Formula & Space group & Case & Functional & Remark & Specific surface energy [J m⁻²] \\
\hline
tetragonal NbAu$_{4}$Ag & P4/mmm & (110)-oriented surface, 8.1 Å thick layer & DFT-LDA & doubtful: it includes the strain energy of another functional's geometry & 1.8 \\
tetragonal Pb$_{3}$Sn$_{2}$SeTe$_{4}$ & I4/mmm & (100)-oriented surface, 6.7 Å thick layer & DFT (PBEsol) & - & 0.5 \\